Q: What does r2SCAN give for PbMg4SeTe4 in I4/mmm (at 4 GPa) (remark: doubtful)?
A: The average ε∞ is 9.884 and the polarization-averaged long-wavelength refractive index is 3.144.

Q: What does PBEsol give for Rb2SrSn2Se4 in C2/m, monoclinic (remark: doubtful)?
A: The average ε∞ is 7.539 and the polarization-averaged long-wavelength refractive index is 2.746.

Task: estimate the PBEsol result for Cu2ZnHfS4 in I-42m, tetragonal (-0.8% biaxial strain parallel to (001)) (remark: doubtful).
Answer: average ε∞ 8.668 and polarization-averaged long-wavelength refractive index 2.944

Q: What does PBEsol give for Mg8SeSTe6 in Pm?
A: The average ε∞ is 5.416 and the polarization-averaged long-wavelength refractive index is 2.327.